DFT results

With r2SCAN, we obtain for a (0 0 1) slab of orthorhombic La3BiO4Se3 (Amm2) a surface energy of 0.65 J/m².
Calculations on a (1 0 2) slab of chalcopyrite magnesium silicon diphosphide (I-42d) with r2SCAN yield a surface energy of 0.91 J/m².
Calculations on a (1 1 2) slab of tetragonal TaRu4Al3 (P4/mmm) with r2SCAN yield a surface energy of 2.64 J/m².
Calculations on a (3 2 1) slab of cubic Be3InBP4 (P-43m) with r2SCAN (remark: perhaps lowered by a distortion) yield a surface energy of 0.34 J/m².
With r2SCAN, we obtain for a (10-12) slab of hexagonal BaAgP (P63/mmc) a surface energy of 0.65 J/m².
Calculations on a (11-20) slab of trigonal Zn4GeTe5 (P3m1) with r²SCAN+rVV10 yield a surface energy of 0.44 J/m².
Calculations on the (112) surface of Ba2CaB2N4 (Cmmm) with r²SCAN+rVV10 (remark: may be polar) yield a surface energy of 1.10 J/m².
With r2SCAN, we obtain for a (5 3 0) slab of orthorhombic ordered In0.2Al0.8N (Cmc21) a surface energy of 2.23 J/m².
Calculations on a (1 0 1) slab of monoclinic Lu4ZrN4 (C2/m) with r2SCAN yield a surface energy of 1.41 J/m².
With r²SCAN+rVV10, we obtain for a (20-21) slab of hexagonal cesium magnesium triiodide (CsMgI3) (P63/mmc) a surface energy of 0.21 J/m².
Calculations on the (210) surface of TlBiO3 (Pca21) with r²SCAN+rVV10 yield a surface energy of 0.77 J/m².
With r2SCAN, we obtain for a (2 1 3) slab of tetragonal LiFe2Ir4Ga (I41/amd) a surface energy of 2.48 J/m².
Calculations on the (0001) surface of Co2Zr25Br48 (R3m) with r²SCAN+rVV10 yield a surface energy of 0.15 J/m².
Calculations on the (22-1) surface of TaNb11Si11B (P1) with r2SCAN yield a surface energy of 1.51 J/m².
With r²SCAN+rVV10, we obtain for the (310) surface of MgCd2TeSe2 (Cmc21) a surface energy of 0.44 J/m².
Calculations on a (0 0 1) slab of orthorhombic LiGdH2O (Pnma) with r2SCAN yield a surface energy of 0.78 J/m².
Calculations on a (02-21) slab of rhombohedral Zr2W3Os (R-3m) with r2SCAN yield a surface energy of 3.00 J/m².
Calculations on a (1 0 1) slab of triclinic Bi8Ti16O43 (P1) with r2SCAN yield a surface energy of 0.83 J/m².
Calculations on a (1 1 1) slab of tetragonal Zn3CoSe4 (I-42m) with r2SCAN (remark: may be polar) yield a surface energy of 0.69 J/m².
With r2SCAN, we obtain for a (0 1 0) slab of monoclinic TiW2O6 (P21/c) a surface energy of 2.03 J/m².
Calculations on a (1 0 0) slab of orthorhombic MgSn2O5 (Cmcm) with r2SCAN yield a surface energy of 0.98 J/m².
Calculations on the (331) surface of Ti2ReAl (Fm-3m) with PBEsol yield a surface energy of 2.44 J/m².
With r2SCAN, we obtain for a (0 1 1) slab of orthorhombic LaPd3Si (Imma) a surface energy of 1.02 J/m².
Calculations on the (1-10) surface of MnPd15AsS15 (P1) with r2SCAN yield a surface energy of 0.88 J/m².
With PBEsol, we obtain for the (102) surface of Sc6Ta5Re3N16 (Amm2) a surface energy of 2.63 J/m².
Calculations on a (0 0 1) slab of tetragonal Cd2Si3Se8 (P-4) with r2SCAN (remark: may be polar) yield a surface energy of 0.88 J/m².
With r2SCAN, we obtain for a (0001) slab of rhombohedral NaY7Ag2Si6As4 (R3m) a surface energy of 1.27 J/m².
Calculations on the (110) surface of Cs2KYH6 (Fm-3m) with r2SCAN yield a surface energy of 0.27 J/m².
With PBEsol, we obtain for a (0 0 1) slab of tetragonal BaCoGa6 (P4/mmm) (spin polarisation off) a surface energy of 1.01 J/m².
Calculations on a (1 1 0) slab of monoclinic ThOs2P2 (C2/c) with r2SCAN yield a surface energy of 1.26 J/m².
With r²SCAN+rVV10, we obtain for a (1 0 6) slab of monoclinic Cd6ZnSb2Te4 (C2) a surface energy of 0.40 J/m².
With r2SCAN, we obtain for the (10-1) surface of YRh3O6 (C2/m) a surface energy of 1.36 J/m².